Calculated properties

Formula  Symmetry  Case  Functional  Remark  Result
Ge4H  -  sheet, with Cl for the outermost H  DFT-PBE  -  E_vac − E_F 5.89 eV
ordered Ge₀.₅Si₂.₅N₄  I4̄  neutral vacant silicon site (Va_Si) (site 1 of 2), supercell size: 28 atoms  DFT-PBE  doubtful  largest single-site spin moment (m_max) 0.480 Bohr magnetons
Sn₃Ge₃Se₃Te₂S  Amm2  -  DFT-PBEsol  -  average distance between S and its 6 nearest neighbours 2.863 Å
ordered TiSe₀.₅S₁.₅  -  two-dimensional crystal  DFT-PBE  doubtful: the cell and its end members may not have kept one structure  mixing energy relative to isostructural TiS₂ and TiSe₂ sheets -4.619 meV/atom
Zr2VSe6  -  sheet  DFT-PBE  -  calculated band gap E_g 0.00 eV
GaAlO₃  Cm  -  DFT-PBE  -  cell volume per atom 10.4 Å^3/atom
LiSiNO  Pca2₁  (1 0 0) slab, thickness t = 10.4 Å  HSE06@PBE  -  calculated band gap E_g 5.10 eV
YNbO₄  P2/c  (0 0 1) slab, thickness t = 13.1 Å  DFT-PBEsol  -  ionisation energy 7.24 eV
Ti₃Cr₂N₅  C2/m  -  DFT-PBEsol  doubtful: the k-mesh, or the interpolation on it, may be too coarse  electronic DOS in a window of about ±0.4 eV centered on the Fermi energy 0.427 states/eV per atom
ordered Sn₀.₅Ge₀.₅  R3̄m  gallium at the tin position (Ga_Sn), 1 of 14 replaced  DFT-PBEsol  -  substitution energy E_sub 0.06 eV
ordered W₀.₂₅Mo₀.₇₅S₂  Cm  two-dimensional crystal, 2-layer slab  PBE+D3(BJ)  -  cleaving energy 0.56 J m-2
PTaC₂  -  tin at the phosphorus position (Sn_P) (4-fold site) in a sheet, 1 of 8 replaced  DFT-PBE  -  lattice constant a 3.219 Å; thickness excluding van der Waals radii 9.373 Å; average nearest-neighbor distance at the 4-coordinate dopant site 2.157 Å; relative variation of the area per atom 3.508 %